Simulation summary

With DFT-r2SCAN, we obtain for orthorhombic SrCaSn3 (space group Cmcm, No. 63) a formation enthalpy of -0.59 eV per atom. Calculations on tetragonal Cu2Ge (space group I4/mmm, No. 139) with DFT-r2SCAN yield a cell volume per atom of 13.2 Å^3/atom. Calculations on orthorhombic BaMgAgAl2 (space group Imm2, No. 44) with DFT-r2SCAN yield a Ba 5d projected DOS at the Fermi level (states/eV per Ba atom) of 0.75, an Ag 4d projected DOS at the Fermi level (states/eV per Ag atom) of 0.041 and an Al 3p projected DOS at the Fermi level (states/eV per Al atom) of 0.48. Calculations on rhombohedral LiTlSn2Br6 (space group R3, No. 146) with r2SCAN+rVV10 shifted to the HSE06 gap yield a n(0) of 2.24, a high-frequency dielectric constant of 5.00, a n at 589 nm of 2.43, a double refraction at long wavelengths of 0.019, a birefringence value (Δn) at λ = 589 nm of 0.046 and an E_onset (direct absorption, α = 1/μm) of 2.49 eV. Calculations on triclinic In(NH3)3Cl3 (space group P-1, No. 2) with r2SCAN+rVV10 yield a formation enthalpy of -0.76 eV per atom. Calculations on Fr2CrI4 (space group I4/mmm) with r2SCAN+U+rVV10 yield a plasma energy of 1.56 eV, a r.m.s. Fermi speed of 6.23 ×10⁵ m/s, a ρ0 × λ of 128 ×10⁻¹⁶ Ω m², an ωp,min of 0.25 eV, a Drude plasma energy (maximum over directions) of 1.91 eV and a resistivity–mean free path product along the best axis of 86.4 ×10⁻¹⁶ Ω m². Calculations on monoclinic Rb3NaIr2O8 (space group C2/m, No. 12) with DFT-r2SCAN yield an EFG Vzz (Na) of -0.53 ×10²¹ V/m², an asymmetry parameter of the electric field gradient at Na of 0.27, an unsigned quadrupole coupling constant (QCC) of Na of 1.34 MHz and a highest NQR transition frequency for Na of 0.676 MHz. Calculations on rhombohedral K4SnCl6 (space group R-3c, No. 167) with r2SCAN+rVV10 yield an occupied Cl 3p band centre relative to the VBM of -2.55 eV. With r2SCAN+rVV10, we obtain for Rb4YAc3S8 (space group R-3m) a cell volume per atom of 31.1 Å^3/atom. Calculations on BaTiV2O8 (space group P-3m1) with r2SCAN shifted to the HSE06 gap yield an E_onset (direct absorption, α = 1/μm) of 4.13 eV, a computed excess of the optical onset over the energy gap of 0.37 eV, an E_onset (direct absorption, α = 10/μm) of 4.19 eV, a direct optical absorption coefficient α at λ = 589 nm of 0.00 per μm and an ideal solar cell efficiency for a 0.5 μm thick absorber with direct absorption only of 0.0 %. Calculations on orthorhombic MgZnGa2 (space group Pnma, No. 62) with DFT-r2SCAN yield a Zn 3d projected DOS at the Fermi level (states/eV per Zn atom) of 0.012, a Ga 4s projected DOS at the Fermi level (states/eV per Ga atom) of 0.092 and a Ga 4p projected DOS at the Fermi level (states/eV per Ga atom) of 0.28. Calculations on triclinic C15H13FO3S (space group P-1, No. 2) with r2SCAN+rVV10 yield a cell volume per atom of 9.3 Å^3/atom. Calculations on monoclinic HfVTe4 (space group P2/m, No. 10) with r2SCAN+rVV10 yield an unsigned quadrupole coupling constant (QCC) of V of 4.34 MHz and a highest NQR transition frequency for V of 0.832 MHz. With DFT-r2SCAN, we obtain for monoclinic Ba5B4O10F2 (space group C2/c, No. 15) a number of 5p electrons per barium atom in filled states of 5.9, an occupied Ba 5p band centre relative to the VBM of -10.55 eV, a number of 2p electrons per boron atom in filled states of 1.1, an occupied B 2p band centre relative to the VBM of -4.23 eV, a number of 2p electrons per oxygen atom in filled states of 5.1 and an occupied O 2p band centre relative to the VBM of -2.40 eV. Calculations on Ag3(O2)F2 (space group C2/m) with DFT-r2SCAN yield a bulk modulus B0 of 65 GPa. With r2SCAN+rVV10, we obtain for orthorhombic NaAgGeBr4 (space group Imma, No. 74) an E_above_hull of 38 meV per atom, an energy of cohesion of 2.88 eV per atom and a theoretical density of 4.30 g/cm^3. Calculations on hexagonal K2NaP (space group P63/mmc, No. 194) with r2SCAN+rVV10 yield a mean K Bader volume of 24.1 Å3, a mean Na Bader volume of 13.1 Å3 and a mean P Bader volume of 57.8 Å3. With DFT-r2SCAN, we obtain for BaPd2Ga2 (space group I4/mmm) a mean Ba Bader volume of 25.6 Å3, a mean Pd Bader volume of 24.2 Å3 and a mean Ga Bader volume of 17.1 Å3. With r2SCAN+rVV10 shifted to the HSE06 gap, we obtain for monoclinic C12H14CuO7P2 (space group C2/c, No. 15) an E_onset (direct absorption, α = 1/μm) of 4.37 eV, a computed excess of the optical onset over the energy gap of 0.62 eV, an E_onset (direct absorption, α = 10/μm) of 4.80 eV, a direct optical absorption coefficient α at λ = 589 nm of 0.00 per μm and an ideal solar cell efficiency for a 0.5 μm thick absorber with direct absorption only of 0.1 %. With r2SCAN+rVV10 shifted to the HSE06 gap, we obtain for K2CuBr2Cl (space group Cmcm) a refractive index at 589 nm for light polarized along a of 1.75, a refractive index for 589 nm light polarised parallel to the b-axis of 1.72 and a refractive index along the c axis at 589 nm of 1.70. Calculations on monoclinic C8H7KO2S (space group P21/c, No. 14) with r2SCAN+rVV10 yield a number of 3p electrons per potassium atom in filled states of 6.0, an occupied K 3p band centre relative to the VBM of -12.45 eV, a number of 1s electrons per hydrogen atom in filled states of 0.7, an occupied H 1s band centre relative to the VBM of -5.86 eV, a number of 2p electrons per carbon atom in filled states of 2.7 and an occupied C 2p band centre relative to the VBM of -5.25 eV. With r2SCAN+rVV10, we obtain for tetragonal Hg3BeTe4 (space group I-42m, No. 121) a bulk modulus B0 of 47 GPa. With DFT-r2SCAN, we obtain for orthorhombic Ca3Au2Ga9 (space group Immm, No. 71) a mean Ca Bader volume of 13.7 Å3, a mean Au Bader volume of 24.7 Å3 and a mean Ga Bader volume of 19.7 Å3. With DFT-r2SCAN, we obtain for K2GeS6O21 (space group P-3) an E_above_hull of 0.0 meV per atom, an energy of cohesion of 4.27 eV per atom and a theoretical density of 2.59 g/cm^3.